Crystal & Space group & Case & Theory & Remark & Result \\
\hline
half-Heusler TiPtGe & - & +1.2% shear strain between [001] and [110] & MS2 & - & hole mass (harmonic mean over directions) 0.670 m_e \\
Mg$_2$Ge$_2$BiSb$_3$ & C2, No. 5 & - & DFT-r2SCAN & - & hole mass (harmonic mean over directions) 0.082 m_e \\
β-quartz GeO2 & P6222 & - & DFT (LDA) & doubtful & hole mass (harmonic mean over directions) 3.171 m_e \\
GeH$_8$ & I-4m2, No. 119 & at 1 GPa & r2SCAN+D3(BJ) & doubtful: two programs disagree under rev-vdW-DF2 & hole mass (harmonic mean over directions) 2.102 m_e \\
Rb$_2$SeCl$_6$ & Fm-3m, No. 225 & - & SCAN & - & hole mass (harmonic mean over directions) 2.072 m_e \\
MgZn$_2$InGaO$_6$ & Pm, No. 6 & +1.5% biaxial strain in the (001) plane & mBJ & - & hole mass (harmonic mean over directions) 1.452 m_e \\
ordered W$_{0.5}$Mo$_{0.5}$S$_{0.25}$Se$_{1.75}$ & P3m1, No. 156 & - & DFT (LDA) & - & hole mass (harmonic mean over directions) 1.211 m_e \\
C7H7ClN2S & P-1 & at 2 GPa & r2SCAN+D3(BJ) & doubtful & hole mass (harmonic mean over directions) 2.358 m_e \\
Ca4Bi2O & I4/mmm & +1.5% biaxial strain in the (100) plane & AM05 & - & hole mass (harmonic mean over directions) 0.167 m_e \\
SrCaOsH$_6$ & F-43m, No. 216 & - & DFT-r2SCAN & doubtful & hole mass (harmonic mean over directions) 6.782 m_e \\
C$_6$H$_{14}$N$_8$NiO$_2$ & P2$_1$/c, No. 14 & at 2 GPa & SCAN & doubtful & hole mass (harmonic mean over directions) 3.799 m_e \\
C$_4$H$_{20}$Cl$_6$Ir$_2$O$_6$ & P-1, No. 2 & +1.6% biaxial strain in the (001) plane & rev-vdW-DF2 & doubtful & hole mass (harmonic mean over directions) 6.944 m_e \\
PbSiO3 & Pmmn & - & SCAN & doubtful & hole mass (harmonic mean over directions) 1.692 m_e \\
C$_3$H$_3$N$_7$S$_3$ & P-1, No. 2 & at 3 GPa & HISS & doubtful & hole mass (harmonic mean over directions) 3.094 m_e \\
C10H8Cl2CuI2N2 & P-1 & - & HSE06+D3(BJ) & doubtful & hole mass (harmonic mean over directions) 1.711 m_e \\
CsPo & Pbam, No. 55 & +3% biaxial strain in the (001) plane, other dimensions held & DFT-PBEsol & - & hole mass (harmonic mean over directions) 0.492 m_e; energy relative to the unstrained cell 5.646 meV/atom; mean in-plane stress, positive in tension 0.659 GPa \\
In$_6$TeSe$_2$S$_3$ & P3m1, No. 156 & - & SCAN+rVV10 & doubtful: the gap is so narrow that the bands may be inverted & hole mass (harmonic mean over directions) 0.294 m_e \\
tungsten ditelluride & P-6m2, No. 187 & -1.5% biaxial strain in the (0001) plane, other dimensions held & DFT-r2SCAN & - & hole mass (harmonic mean over directions) 0.624 m_e \\
C$_{14}$H$_{14}$Cl$_2$ZnN$_2$O & P-1, No. 2 & - & HSE06+D3 & doubtful & hole mass (harmonic mean over directions) 2.206 m_e \\
Ba2HfSe4 & P21/m & - & DFT-HSE06 & doubtful & hole mass (harmonic mean over directions) 1.361 m_e \\
In2AlN3 & P3m1 & - & DFT-PBEsol & - & hole mass (harmonic mean over directions) 0.224 m_e \\
Ba$_3$SrFe$_2$O$_9$ & P-3m1, No. 164 & - & DFT-r2SCAN & doubtful & hole mass (harmonic mean over directions) 2.042 m_e \\
NaAgTlPO$_4$ & I-4, No. 82 & on the lattice of KNaTlPO4 & WC & - & hole mass (harmonic mean over directions) 2.117 m_e \\
BeZn$_3$Se$_4$ & P-43m, No. 215 & +3% uniaxial strain along [001], other dimensions held & MS-B86bl & - & hole mass (harmonic mean over directions) 0.340 m_e; energy relative to the unstrained cell 6.670 meV/atom; uniaxial stress, positive in tension 2.739 GPa \\
Hf2PtNiGe2 & R3m & - & DFT-PBEsol & - & hole mass (harmonic mean over directions) 0.564 m_e; shear modulus (Hill average) 74.68 GPa; Young's modulus (Hill average) 194.0 GPa; elastic constant C11 262.2 GPa; elastic constant C12 114.7 GPa \\
Zn4MnSe4Te & I-4 & - & DFT-r2SCAN & - & hole mass (harmonic mean over directions) 0.276 m_e; shear modulus (Hill average) 25.12 GPa; Young's modulus (Hill average) 66.01 GPa; elastic constant C11 86.72 GPa; elastic constant C12 42.13 GPa; elastic constant C13 48.71 GPa \\
SiGeO4 & I-4 & - & HSEsol & doubtful & hole mass (harmonic mean over directions) 4.617 m_e \\
ordered KAl$_{0.5}$Ga$_{0.5}$S$_2$ & C2, No. 5 & - & TASK & doubtful & hole mass (harmonic mean over directions) 2.572 m_e \\
Ca$_2$HfGeO$_6$ & I4/m, No. 87 & - & DFT-PBEsol & doubtful & hole mass (harmonic mean over directions) 2.154 m_e \\
YScRh$_2$Te$_2$ & P-4m2, No. 115 & - & DFT (LDA) & - & hole mass (harmonic mean over directions) 0.199 m_e \\
CsCl-type CsBr & Pm-3m & -0.8% biaxial strain in the (110) plane & DFT-PBEsol & doubtful & hole mass (harmonic mean over directions) 1.013 m_e \\
C$_{10}$H$_2$F$_4$O$_2$Te & P-1, No. 2 & - & HSE06+D3 & doubtful & hole mass (harmonic mean over directions) 6.093 m_e \\